{"formula": "amorphous InGaZnO4 (a-InGaZnO4)", "case": "In atom (neighbours O at 2.11, 2.15, 2.18, 2.26, 2.27 and 2.51 Å; nearest metal In at 3.16 Å; 5.72 Å from the defect) at an O vacancy holding one H (charge 0; as H on metal; the missing O was bonded to 1 Ga and 2 Zn; nearest metals Zn at 1.8 Å, Ga at 1.9 Å, Zn at 2.0 Å, Zn at 2.7 Å and Zn at 3.3 Å)", "xc": "HSE06 on r²SCAN geometries", "remark": "not checked against measurements; a learned potential made the glass; it may ionize in a larger cell; this method's Ga and In couplings were 30 to 70% too small in two measured radicals; the isotropic part lacks core polarization; this form is never the stable one in HSE06", "isotropic ¹¹⁵In hyperfine coupling [MHz]": 17.6, "principal ¹¹⁵In hyperfine value (smallest in size) [MHz]": 17.4, "principal ¹¹⁵In hyperfine value (middle in size) [MHz]": 17.4, "principal ¹¹⁵In hyperfine value (largest in size) [MHz]": 17.9}
{"formula": "gas-phase ion-pair formation e⁻ + TeMe(NiPr2) → Te(NiPr2)⁺ + CH3⁻ + e⁻", "xc": "B2GP-PLYP-D3(BJ)//ωB97X-D3(BJ)", "remark": "not checked against measurements; a ground state's spin is unsure", "thermochemical threshold energy at 0 K [eV]": 9.03}